DFT results

Compound, Functional, Result
"magnesium-doped GaP (dopant concentration 1.2×10¹⁶/cm³, strain +0.43%)", effective-mass theory with HSE06 parameters and dopant level, impurity binding energy 45.3 meV; rms radius r_rms 2.49 nm
GaP with 2×10¹⁶ cm⁻³ Zn at +0.6% strain, VASP (PBEsol), impurity binding energy 49.1 meV; rms radius r_rms 2.31 nm
"beryllium-doped GaP (dopant concentration 5×10¹⁶/cm³, strain +0.39%)", VASP (PBEsol), impurity binding energy 45.3 meV; rms radius r_rms 2.52 nm; freeze-out temperature 143 K